Computed values

monoclinic ScBi₂SbSe₆ in Cm, no. 8
functional: PET-MAD-S 1.6+D3(BJ) (machine-learned potential)
lowest optical phonon at the zone centre (negative if imaginary): 44.87 cm⁻¹

hexagonal AgAuAl₂O₄ in P6̄m2, no. 187
functional: r2SCAN0
theoretical widest gap near the Fermi level: 2.481 eV
theoretical gap between filled and empty levels: 2.481 eV

orthorhombic Cd₃Hg₂Te₅(100) surface in Imm2, no. 44, film 4.6 angstroms in thickness
functional: PBEsol+D3
electron affinity: 3.4 eV

tetragonal In₃Al₂AsSb₄ in I4̄m2, no. 119
functional: hybrid DFT (HSE06)
lattice constant a: 4.458 Å
lattice constant c: 31.37 Å
density: 5.115 g/cm³
mean distance to the nearest neighbour: 2.705 Å
shortest distance between two atoms: 2.570 Å

monoclinic Ti₅Nb₅Mo₂ in C2/m, no. 12, neutral Ti-site vacancy (V_Ti) (next to 6 Mo, 6 Nb and 2 Ti), supercell size: 36 atoms
functional: r2SCAN+D3(BJ)-ATM
density of states within about 0.4 eV of the Fermi level: 1.349 states/eV per atom

monoclinic Sr₃Pt₄Zn₄ in C2/m, no. 12, Zn-site In (In_Zn) (4-fold site), site fraction 1/12
functional: DFT (r2SCAN)
density of states within about 0.4 eV of the Fermi level: 0.351 states/eV per atom

tetragonal Mg₂Zn₅CdSe₈ in I4̄m2, no. 119, long dopant–dopant distance
functional: r2SCAN0
remark: doubtful: it includes the strain energy of another functional's geometry
interaction energy of the pair (negative for attraction): -0.031 eV

In3Al6B2C in C2/m
functional: hybrid DFT (HSE06)
density of states within about 0.4 eV of the Fermi level: 0.232 states/eV per atom

hexagonal Ru₃Ni in P6̄m2, no. 187, Ni-site Au (Au_Ni), site fraction 1/9
functional: DFT-PBEsol
substitution energy: 0.5 eV

orthorhombic TiBr₂I in Amm2, no. 38, neutral O interstitial (Oᵢ), 32-atom supercell, elemental reference states
functional: r2SCAN+D3(BJ)
defect formation energy: -2.3 eV

monoclinic MgMoF₆ in C2/m, no. 12
functional: CHGNet 0.3.0+D3(BJ) (machine-learned potential)
remark: without LO-TO splitting
top optical phonon: 507 cm⁻¹

trigonal AlGeP(112̄0) surface in P3m1, no. 156, film 5.9 angstroms in thickness
functional: DFT-PBEsol
surface energy: 1.0 J/m²

monoclinic Sc₃RuCoAl₂Ga₂ in Pm, no. 6
functional: optPBE-vdW
energy of formation: -0.6 eV per atom

monoclinic Nb₂IrS₆ in C2/m, no. 12, two-dimensional crystal, 1-layer-thick film
functional: rev-vdW-DF2
remark: doubtful
work function: 5.1 eV

monoclinic RuNi₄Si₁₀ in C2/m, no. 12, Ni-site Pd (Pd_Ni) (site 2 of 2), site fraction 1/12
functional: DFT-PBEsol
substitution energy: 0.5 eV

triclinic InSn₅Ge₆Si₄ in P1, no. 1, small pair separation
functional: hybrid DFT (HSE06)
theoretical gap between filled and empty levels: 0.000 eV

cubic ZrCo₂Al in Fm3̄m, no. 225, Al-site Ga (Ga_Al), site fraction 1/8
functional: PBEsol+DMFT
largest lasting moment of a d shell in the paramagnet: 0.419 μB
largest instantaneous moment of a d shell: 1.443 μB

trigonal CaZn₂Bi₂(101̄1) surface in P3̄m1, no. 164, film 10.4 angstroms in thickness
functional: hybrid DFT (HSE06)
electron affinity: 3.5 eV

orthorhombic Ga₆PAs₃Sb₂ in C222, no. 21, neutral O interstitial (Oᵢ), 24-atom supercell, elemental reference states
functional: TM
remark: doubtful: it includes the strain energy of another functional's geometry
defect formation energy: -1.7 eV

hexagonal Mg₅Ni in P6̄2m, no. 189, Ni-site Co (Co_Ni), site fraction 1/6
functional: DFT-PBEsol
substitution energy: 0.8 eV

MgPt6Sn in P4/mmm, neutral Pt-on-Sn antisite, 32-atom cell, from the pure elements
functional: hybrid DFT (HSE06)
remark: doubtful: it includes the strain energy of another functional's geometry
defect formation energy: 2.7 eV

delafossite LaCuO2 in R-3m, V substituting for Cu, 1 in 8
functional: hybrid DFT (HSE06)
substitution energy: -0.6 eV

Nb3AuN in R-3m, In substituting for Au, 1 in 7
functional: DFT-PBEsol
substitution energy: 0.6 eV

HfMoFe4 in F-43m
functional: PBEsol+DMFT
largest lasting moment of a d shell in the paramagnet: 0.643 μB
largest instantaneous moment of a d shell: 1.917 μB